First-principles data

low-density amorphous InGaZnO4 (5.53 g/cm³), In atom (bonded to 6 O at 2.11 to 2.40 Å), defect-free, quenched sample 4 / LAK on r2SCAN geometries (remark: such values missed their lab check, which had only other elements; a learned potential made the glass) / ¹¹⁵In nuclear quadrupole coupling constant (C_Q) 217 MHz
amorphous mixed oxide of indium, gallium and zinc in the atomic proportions 10:1:1, In atom (bonded to 6 O; 3.81 Å from the defect) at interstitial H (charge +1; as a hydroxyl; nearest metals In at 2.6 Å, In at 2.6 Å, Ga at 2.7 Å, In at 3.1 Å and Zn at 3.2 Å) / r²SCAN (remark: such values missed their lab check, which had only other elements; a learned potential made the glass) / ¹¹⁵In nuclear quadrupole coupling constant (C_Q) 211 MHz / η (EFG) 0.34